Computed values

When ZrTiPt10 (space group C2/m) is calculated with r²SCAN, the mean distance from Ti to its 12 nearest neighbours is 2.775 Å and the mean distance from Zr to its 12 nearest neighbours is 2.801 Å.
We ran r²SCAN on TaTi3Ru4Ni4Pt4 (space group Immm, No. 71) and found that its mean distance from Ti to its 12 nearest neighbours is 2.684 Å.